Computed values

Compound & Space group & Case & Functional & Remark & γ_surf [J m⁻²] \\
\hline
ordered In0.8Ga0.2As0.6Sb0.4(0 1 0) surface & Cm & film 6.6 angstroms in thickness & PBEsol+D3(BJ) & doubtful: it includes the strain energy of another functional's geometry & 0.8 \\
CsCaSbBr6 & P312 & (11-20) surface, 7.3 Å film & HSE06 hybrid DFT & - & 0.1 \\
Pt4AuCu & P4/mmm & (101) surface, 10.7 Å film & r2SCAN+SOC & doubtful: it includes the strain energy of another functional's geometry & 1.7 \\
Hf2Ti2N3 (hafnium titanium nitride) & C2/m & (0 0 1) surface plane, film 5.1 angstroms in thickness & r2SCAN+rVV10+SOC & - & 2.5 \\